First-principles data

Crystal; Symmetry; System; Method; Remark; Result
C2H6/Ru(0001); -; -; r2SCAN+rVV10//rev-vdW-DF2; the same calculation in rev-vdW-DF2 missed its lab check on binding energies; "harmonic free energy of adsorption at 10 Pa (200 °C) 0.59 eV; harmonic free energy of adsorption at 10 Pa (300 °C) 0.79 eV; harmonic free energy of adsorption at 10 Pa (400 °C) 0.98 eV"
monoclinic HfO2; P21/c, no. 14; point defect Cu_Hf, charge -2, spin 1/2, about C1 symmetry, nucleus: O with 1 Cu at 2.11 Å and 3 Hf at 2.12 to 2.22 Å, 2.11 Å from the atom with the most spin; HSE06; -; "principal ¹⁷O hyperfine value (smallest in size) -28.4 MHz; principal ¹⁷O hyperfine value (middle in size) -28.5 MHz; principal ¹⁷O hyperfine value (largest in size) -63.1 MHz; core-polarization part of the isotropic ¹⁷O hyperfine coupling 8.79 MHz"
rhombohedral zinc indium gallium oxide ZnInGaO4; R3m, no. 160; point defect Fe_i, ordered model, q = +3, spin moment 5 μB; r2SCAN; -; "distance from Fe to O (the 3 nearest O) 1.99 Å; stretching force constant between Fe and O (the 3 nearest O) 4.6 eV/Å²; distance from Fe to O (the 4th nearest O) 2.19 Å; stretching force constant between Fe and O (the 4th nearest O) -0.3 eV/Å²; distance from Fe to O (the 5th to 6th nearest O) 2.21 Å; stretching force constant between Fe and O (the 5th to 6th nearest O) -0.5 eV/Å²"
amorphous SiO2 with 4.1 OH per nm²; -; reaction O-H* + InMe3 → O-InMe2* + CH4 (first ligand exchange), 1.45 nm² cell; transition-state theory on RPBE//r2SCAN+rVV10; "r2SCAN+rVV10 missed its lab check on barriers; one patch of a glass that a learned potential made"; log10 of the rate of crossing the barrier in s⁻¹ (from the gas at 1 Torr, per free site, 400 °C) -3.2
gaseous cyclo[CH2CHCHCH2CHCHCHCH]; -; 10 Pa in 100 Pa N2; unimolecular rate theory on CCSD(T)//PBE0-D3(BJ); "the same calculation in ωB97M-V missed its lab check on main-group rates; faster routes may be missing"; "log10 of an upper bound on the total one-step unimolecular decomposition rate in s⁻¹ (100 °C) -27.3; log10 of an upper bound on the total one-step unimolecular decomposition rate in s⁻¹ (200 °C) -18.0; log10 of an upper bound on the total one-step unimolecular decomposition rate in s⁻¹ (300 °C) -11.9; log10 of an upper bound on the total one-step unimolecular decomposition rate in s⁻¹ (400 °C) -7.6; temperature at which an upper bound on the total one-step unimolecular decomposition rate reaches 0.01 s⁻¹ 595 °C"
elementary step AlCl2I* → AlClI* + Cl* at the Al/Ir-terminated (110) surface of IrAl; -; -; harmonic transition-state theory on rev-vdW-DF2; "this method missed its lab check on barriers; the saddle has no imaginary mode on a rigid slab; the saddle is mainly another motion than the bond's breaking"; "log10 of the forward rate constant in s⁻¹ (200 °C) 7.8; log10 of the forward rate constant in s⁻¹ (300 °C) 8.6; log10 of the forward rate constant in s⁻¹ (400 °C) 9.2; log10 of the backward rate constant in s⁻¹ (300 °C, per site at unit coverages) 11.3; log10 of the reaction probability per collision from the gas (300 °C) 0.0"
SiMe4 adsorbed on bare Ni(111); -; coverage 1.20 per nm², intact; r2SCAN+rVV10; this method missed its lab check; adsorption energy (negative if bound) -0.52 eV
diamond cubic Si; Fd-3m, no. 227; B_Si-Zn_Si, charge 0, spin 1/2, about Cs symmetry, nucleus: Si with 4 Si at 2.35 to 2.36 Å, 3.79 Å from the atom with the most spin, mean of 2 alike; PBEsol on HSE06 geometries; "the ground state is unsure; probably depends on the cell's size"; net spin on the atom (in its Voronoi cell) 0.014 electrons
formation of cyclo[CCCH2CH2CCCH2CH]* and H* from cyclo[CCCH2CH2CCCH2CH2]* on the Ir(211) facet; -; -; optB88-vdW//rev-vdW-DF2; the same calculation in rev-vdW-DF2 missed its lab check; activation barrier from the adsorbed reactant 0.66 eV
gas-phase ion-pair formation e⁻ + SnCl4(NCMe) → SnCl4⁻ + MeCN⁺ + e⁻; -; NCMe: acetonitrile; PBE0-D3(BJ)//ωB97X-D3(BJ); not checked against measurements; thermochemical threshold energy at 0 K 9.57 eV
solid Ga2O3; C2/m; etch reaction 1/2 Ga2O3(s) + 3 CH3COOH(g) → Ga(CH3COO)3(g) + 1.5 H2O(g); RPBE//r2SCAN+rVV10; only r2SCAN+rVV10 has a lab check's verdict; overall reaction energy per atom removed -0.16 eV
dissociative ionization of gaseous GaF(OH)2 into Ga(OH)2 + F⁺ + 2 e⁻ by electron impact; -; -; PBE0-D3(BJ)//ωB97X-D3(BJ); not checked against measurements; thermochemical threshold energy at 0 K 22.60 eV